Computed values

Crystal & Case & Functional & Remark & Result \\
\hline
monoclinic HfO2 & carbon-zirconium pair (C(O)–Zr(Hf)), charge -1, spin 1/2, on the O site with 4 Hf at a mean 2.20 Å, about C1 symmetry, nucleus: Zr with 6 O at 2.06 to 2.30 Å and 1 C at 2.18 Å, part of the defect, 2.18 Å from the atom with the most spin & DFT-HSE06 & this charge is never the stable one & quadrupolar coupling constant of ⁹¹Zr -24.6 MHz; asymmetry of the EFG tensor 0.80; Voronoi atomic spin population ρ 0.029 electrons; atomic s spin population ρs (PAW sphere) 0.006 electrons; integrated p spin density inside the atomic PAW sphere 0.004 electrons; atomic d spin population ρd (PAW sphere) 0.013 electrons \\
OH-terminated α-cristobalite SiO2(101) with 4.9 single Si-OH groups per nm² & band of the bend of OH bonded to Hf and Si (one mode per cell) at the reacting site after the step B-O-H* + HfCl4 → B-O-HfCl3* + HCl (earlier: BCl3 binds at O-H and loses Cl as HCl, then H2O replaces the grafted group's Cl with OH, releasing HCl (twice)), 1.6 nm² per periodic cell & r2SCAN+rVV10 & not checked against measurements; the product may have lower forms & IR intensity per cell with the field normal to the surface 250 km/mol \\